Calculated properties

a-GeSe$_2$, reaction Se-Se + H2 → Se-H + H-Se of one molecule with one Se-Se bond, at one 2.31 Å bond picked for a low transition state and for a low product, with the attacked Se bonded to 1 Se and 1 Ge, and the leaving Se to 1 Se and 1 Ge at an angle of 100° to the bond, in the product / r²SCAN+rVV10 (remark: a learned potential made the glass) / Se–Se distance between the attacked center and the leaving atom 3.80 Å / Se–H distance (attacked atom to the molecule's attacking atom) 1.50 Å / attacking hydrogen–transferred hydrogen separation 3.25 Å / Se···H distance (leaving atom to transferred atom) 1.47 Å